DFT results

When SnPb₃Te₃S (space group #8) is calculated with r²SCAN, the alloy formation enthalpy from the R-3m parent compounds Pb₃SnS₄ and Pb₃SnTe₄ is 21.59 meV per atom.